crystal & symmetry & case & theory & remark & result & measured \\
\hline
trigonal WTaTi (11-20) & P3m1 & d_slab = 11.3 Å & r²SCAN+D3(BJ) & - & work function 4.75 eV & - \\
CrNi4 & I4/m & (001) surface, 3.4 Å film & v2-sregTM & - & work function 4.68 eV & - \\
trigonal ZnHgMgS₃ & P3m1 & neutral Mg interstitial, cell size N_atoms = 48 & HISS & - & calculated largest energy gap near the Fermi level 0.968 eV; calculated HOMO-LUMO energy gap ΔE_HL 0.968 eV & - \\
tetragonal Pd₅MgTe & P4/mmm & Cl dopant on a Te site, site fraction 1/4 & PBEsol+DMFT & - & largest local d moment surviving at long times in the paramagnet 0.015 Bohr magnetons; largest unscreened (instantaneous) d-shell local moment 0.613 Bohr magnetons & - \\
trigonal Bi₂SrO₆ (11-20) & P-31m & d_slab = 8.4 Å & optB88-vdW & - & EA 6.47 eV & - \\
triclinic NiAsO₂ & P1 & neutral O vacancy (site 2 of 4), cell size N_atoms = 32 & r²SCAN & not the ground state & net spin magnetization integrated over the cell 8 Bohr magnetons; max. atomic spin moment m_s 1.621 Bohr magnetons & - \\
rhombohedral Pb₂HgSr₄ (0001) & R-3m & d_slab = 9.2 Å & rev-vdW-DF2 & - & EA 2.43 eV & - \\
tetragonal Zn₄FeSc₅ & P4/mmm & Al dopant on a Zn site (next to 8 Sc and 6 Zn), site fraction 1/16 & GGA-PBEsol & - & substitution energy -0.16 eV & - \\
hexagonal ordered Hf₀.₇₅Zr₀.₂₅N & P-6m2 & - & r²SCAN & - & mean density of states in a window of roughly ±0.4 eV centred on E_F 0.234 states/eV per atom & - \\
Ta3Nb4N7 & Amm2 & C substituting for N (site 1 of 7), 14.3% C & HSE12 & - & mean density of states in a window of roughly ±0.4 eV centred on E_F 0.187 states/eV per atom & - \\
trigonal AlIn₃Sc₂N₆ & P31m & - & r²SCAN & - & calculated largest energy gap near the Fermi level 1.829 eV; calculated HOMO-LUMO energy gap ΔE_HL 1.829 eV & - \\
fluorite-type platinum dialuminide (311) & Fm-3m & d_slab = 10.7 Å & HSE & - & calculated band gap E_g 0.00 eV & bulk PtAl2 (Fm-3m): band gap = 0 eV (a metal, no gap) \\
hexagonal Ni₃Pt₃Mo (0001) & P6₃/m & d_slab = 8.6 Å & vdW-DF2 & doubtful: it includes the strain energy of another functional's geometry & E_surf 1.10 J m⁻² & - \\
monoclinic In₂AuCu₃Ir₂Sc₈ & Pm & - & SevenNet-l3i5 (machine-learned potential) & - & isotropic aggregate V_S 1.610 km/s; Debye temperature from elastic constants 203.1 K & - \\
Ag7Al & I4/mmm & - & HSE & - & calculated band gap E_g 0.00 eV & - \\
trigonal VTa₂Na₉Te₁₂ & P3m1 & - & r²SCAN & - & calculated band gap E_g 0.67 eV & - \\
orthorhombic AlCo₂Zr₂ (010) & Immm & d_slab = 13.0 Å & HSE & doubtful: it includes the strain energy of another functional's geometry & E_surf 2.17 J m⁻² & - \\
hexagonal Pd₂YSi (10-10) & P6₃/mmc & d_slab = 7.3 Å & PBEsol+DMFT & - & largest local d moment surviving at long times in the paramagnet 0.027 Bohr magnetons; largest unscreened (instantaneous) d-shell local moment 0.761 Bohr magnetons; quasiparticle mass renormalisation 1.012 & - \\
monoclinic ordered MoSSe₀.₅Te₀.₅ & Pm & - & HSE06+D3(BJ) & - & calculated minimum direct band gap 1.708 eV; hole effective mass m_h* harmonically averaged over directions 0.990 mₑ & - \\
tetragonal BiLa₁₄Mg & P4/mmm & neutral Bi on the La site (site 4 of 5), 32-atom supercell, referenced to the pure elements & GGA-PBEsol & - & E_form -1.73 eV & - \\
Ti6Rh7Al16 & Fm-3m & Cd substituting for Al (9-fold site), 1 in 16 & MS1 & doubtful: it includes the strain energy of another functional's geometry & substitution energy 2.06 eV & - \\
orthorhombic ScPO₄ (scandium orthophosphate) & Cmcm & - & GGA-PBEsol & - & compression modulus 97 GPa & - \\
tetragonal Al₂InAs₂Sb & I-4m2 & Ge dopant on an As site, site fraction 1/10 & r²SCAN & doubtful & substitution energy 1.61 eV & - \\
SnTa₅ & - & thin (010)-oriented layer, ~14 Å thick ({110} of the parent cubic lattice), outermost Ta replaced by V & GGA-PBEsol & doubtful & magnetization M 0.16 μB per atom & - \\